With MACE-MPA-0 (machine-learned potential), we obtain for TiMoC in R3m (remark: doubtful: the cell is unstable against strain in DFT) a single-crystal elastic constant C11 of 371.9 GPa, a single-crystal elastic constant C12 of 150.4 GPa, a single-crystal elastic constant C13 of 125.7 GPa, a single-crystal elastic constant C33 of 300.8 GPa and a single-crystal elastic constant C44 of 0.93 GPa.